Simulation summary

compound; symmetry; case; method; remark; result
strontium hydride iodide (SrHI); #129; negative charge carriers (e⁻); HSE06 + SOC; -; "maximum S²σ/τ at room temperature 7.3 ×10¹⁰ W/(m K² s); maximum S²σ/τ at 600 K 24 ×10¹⁰ W/(m K² s); maximum S²σ/τ at 900 K 48 ×10¹⁰ W/(m K² s)"
Cr3O8Zn2; #186; at 600 K; r2SCAN+U; -; "frequency below which phonons contribute 50% of κ_L in 100 nm grains 82 cm⁻¹; frequency below which phonons contribute 90% of κ_L in 100 nm grains 261 cm⁻¹"
AgCuTe3Zr; #12; -; HSE06 + SOC; -; "S (undoped, third-best conducting axis, 300 K) 688 uV/K; S (undoped, third-best conducting axis, 600 K) 433 uV/K; S (undoped, third-best conducting axis, 900 K) 326 uV/K"
Ba2O3Pb; #2; -; DFT-r2SCAN; without LO-TO splitting; ω_max(Γ) 527 cm⁻¹